Simulation summary

Task: estimate the transition-state theory on optB88-vdW//r²SCAN+rVV10 result for bis(ethylcyclopentadienyl)ruthenium adsorbed on a full inhibitor layer of butylsilane (bound by SiH3(nBu) → SiC4H11* + ½ H2; 5.6 per nm²), less one molecule per cell, on clean TiN (100) facet (1.78 nm² surface unit cell) (remark: not checked against measurements; with estimated vibrations).
Answer: log10 of the rate constant of molecular desorption in s⁻¹ (150 °C) 9.6, log10 of the rate constant of molecular desorption in s⁻¹ (250 °C) 11.3 and log10 of the rate constant of molecular desorption in s⁻¹ (350 °C) 12.4

Task: estimate the optB88-vdW//r²SCAN+rVV10 result for the reaction Ru(chd)(CO)3 → Ru(chd)(CO)2* + CO* (Ru(chd)(CO)3 = tricarbonyl(1,3-cyclohexadiene)ruthenium) at a full inhibitor layer of butanethiol (bound by BuSH → C4H9S* + ½ H2; 6.1 per nm²), less one molecule per cell, on bare Cu(111) (1.48 nm² cell) (remark: not checked against measurements).
Answer: transition-state energy (relative to the separated reactants) 2.21 eV, activation barrier (from the adsorbed state) 3.01 eV, shift of the transition-state energy by the inhibitor (inhibited less uninhibited surface, each at its best site) 2.69 eV and reaction energy (from the separated reactants to the adsorbed products) 2.14 eV

Q: What does r²SCAN+rVV10 give for the reaction MoF6 → MoF4* + F* + F* at a full inhibitor layer of acetylacetone (enol) (bound by Hacac → C5H7O2* + ½ H2; 3.3 per nm²) on bare (110) face of molybdenum (1.54 nm² surface unit cell) (remark: not checked against measurements; the inhibitors move aside, over an unknown barrier)?
A: The transition-state energy (relative to the separated reactants) is -1.48 eV and the reaction energy (from the separated reactants to the adsorbed products) is -1.91 eV.

Task: estimate the rev-vdW-DF2//r²SCAN+rVV10 result for the reaction Mo(CO)2(NO)* + H2 → MoH(CO)2(NO)* + H* (with that H on an atom that held the fragment) on amorphous SiO2 with 4.1 OH per nm², carrying the product of O-H* + Mo(MeCp)(CO)2(NO) → O-Mo(CO)2(NO)* + MeCpH (1.45 nm² surface unit cell) (remark: not checked against measurements; one patch of a glass that a learned potential made; the slab has a lower form).
Answer: activation barrier (from the adsorbed state) 0.99 eV, transition-state energy (relative to the separated reactants) 0.73 eV and reaction energy (from the separated reactants to the adsorbed products) 0.65 eV

Q: What does rev-vdW-DF2//r²SCAN+rVV10 give for the reaction [C4H9S]* + MoO2Cl2 → Cl* + [C4H9S]MoO2Cl at a full inhibitor layer of butanethiol (bound by BuSH → C4H9S* + ½ H2; 5.7 per nm²) on Ru(0001), with a quarter layer of O in hcp hollows (2×2) (1.76 nm² cell) (remark: not checked against measurements; from a constrained structure, not a true saddle; the top may be a constrained point on the way into the layer)?
A: The transition-state energy (relative to the separated reactants) is 2.06 eV.

Q: What does ωB97M-V//r²SCAN+rVV10 give for the reaction O-H* + HfCl4 → O-HfCl3* + HCl at a full inhibitor layer of p-toluidine (bound by toluidine + OH* → C7H8N* + H2O; 4.2 per nm²) on amorphous HfO₂ surface bearing 6.7 OH groups per nm² (1.19 nm² surface unit cell) (remark: not checked against measurements; an unconfirmed saddle; one patch of a glass that a learned potential made; other bonds change too)?
A: The transition-state energy (relative to the separated reactants) is 1.10 eV, the activation barrier (from the adsorbed state) is 1.56 eV and the shift of the transition-state energy by the inhibitor (inhibited less uninhibited surface, each at its best site) is 2.71 eV.

Task: estimate the transition-state theory on rev-vdW-DF2//r²SCAN+rVV10 result for the reaction O-H* + Si(nPr)Cl3 → O-Si(nPr)Cl2* + HCl (Si(nPr)Cl3 = trichloro(propyl)silane) on amorphous Al₂O₃ surface bearing 7.2 OH groups per nm² (cell footprint 1.11 nm², gas pressure set to 10 Pa) (remark: this method missed its lab check on sticking probabilities; a lower path may exist; an adduct forms first, over the path's highest saddle; includes a surface proton's move; one patch of a glass that a learned potential made; other bonds change too; the slab has a lower form).
Answer: log10 of the net rate per site in s⁻¹, ignoring competing reactions (150 °C) 2.1, log10 of the net rate per site in s⁻¹, ignoring competing reactions (250 °C) 1.3, log10 of the net rate per site in s⁻¹, ignoring competing reactions (350 °C) 0.7 and log10 of the net rate per site in s⁻¹, ignoring competing reactions (450 °C) 0.4

Q: What does r²SCAN+rVV10 give for the reaction hexyne → C6H10* (in which its C bonds to the surface's N; hexyne = 3-hexyne) on bare cubic TaN(100), distorted (1.54 nm² cell) (remark: this method missed its lab check on barriers; a structure isn't fully relaxed; the ideal slab's distortion is peculiar to this cell)?
A: The activation barrier (from the adsorbed state) is 1.33 eV and the transition-state energy (relative to the separated reactants) is -1.13 eV.

Q: What does rev-vdW-DF2//r²SCAN+rVV10 give for MoCl5 adsorbed on a full inhibitor layer of butanethiol (bound by BuSH → C4H9S* + ½ H2; 6.1 per nm²), less one molecule per cell, on bare (110) face of tungsten (1.48 nm² surface unit cell) (remark: not checked against measurements; it binds more strongly between the inhibitors; the adsorbed precursor is ionized, so this holds only at about one per cell; the reference layer relaxed to a lower form)?
A: The molecular adsorption energy (negative if bound) is -1.75 eV.

Task: estimate the transition-state theory on rev-vdW-DF2//r²SCAN+rVV10 result for the reaction MoO2Cl2 → MoO2Cl* + Cl* (opening one of the surface's Si-Si bonds) on H-terminated Si(100)-(2×1), one H per surface dimer atom (cell footprint 1.18 nm², gas pressure set to 10 Pa) (remark: this method missed its lab check on sticking probabilities; a lower path may exist; a lower, reacted state exists; a spin crossing wasn't calculated; other bonds change too; the product can fall back, so it assumes a further step that takes 1 s; with estimated vibrations).
Answer: log10 of the net rate per site in s⁻¹, ignoring competing reactions (150 °C) -14.9, log10 of the net rate per site in s⁻¹, ignoring competing reactions (250 °C) -14.7, log10 of the net rate per site in s⁻¹, ignoring competing reactions (350 °C) -14.5 and log10 of the net rate per site in s⁻¹, ignoring competing reactions (450 °C) -14.4

Q: What does transition-state theory on optB88-vdW//r²SCAN+rVV10 give for the reaction Mo(cht)(CO)3 → Mo(cht)(CO)2* + CO* (Mo(cht)(CO)3 = tricarbonyl(cycloheptatriene)molybdenum) on bare (0001) face of cobalt (cell footprint 0.84 nm², gas pressure set to 10 Pa) (remark: r2SCAN+rVV10 missed its lab check on sticking probabilities)?
A: The log10 of the net rate per site in s⁻¹, ignoring competing reactions (150 °C) is 4.2, the log10 of the net rate per site in s⁻¹, ignoring competing reactions (250 °C) is 4.1, the log10 of the net rate per site in s⁻¹, ignoring competing reactions (350 °C) is 4.1 and the log10 of the net rate per site in s⁻¹, ignoring competing reactions (450 °C) is 4.1.